First-principles data

Calculations on Ti3TaFe2 (space group P4/mmm) with r2SCAN yield a relative change in magnetic moment per unit volumetric strain, (dM/M)/(dV/V) of 11.2 and a bulk modulus B of 122 GPa.
With r2SCAN, we obtain for Fe3 Pd4 (space group #12) a relative change in magnetic moment per unit volumetric strain, (dM/M)/(dV/V) of 0.30 and a bulk modulus B of 174 GPa.